Calculated properties

Sc<sub>2</sub>IrO<sub>6</sub> (scandium iridium oxide) (P321), (10-11) surface | r2SCAN (remark: may be polar) | surface energy 1.19 J/m2
HgSe (mercury selenide) (P4<sub>2</sub>/mnm), (201) surface | r2SCAN+rVV10 | surface energy 0.24 J/m2
BaCO<sub>3</sub> (P-62m), (10-10) surface | r2SCAN | surface energy 0.20 J/m2
Y<sub>3</sub>BO<sub>3</sub>N<sub>2</sub> (P-6m2), (11-20) surface | r2SCAN | surface energy 1.12 J/m2
Sc<sub>4</sub>Zr<sub>5</sub>S<sub>9</sub> (scandium zirconium sulfide) (P-6m2), (20-23) surface | r2SCAN+rVV10 | surface energy 1.58 J/m2
ScMoO<sub>4</sub>F (Pnma), (011) surface | r2SCAN | surface energy 0.50 J/m2
CsAgMoS<sub>4</sub> (cesium silver molybdenum sulfide) (P4/n), (210) surface | r2SCAN+rVV10 | surface energy 0.27 J/m2
YAlB<sub>4</sub> (yttrium aluminum boride) (Cmmm), (131) surface | r2SCAN | surface energy 2.00 J/m2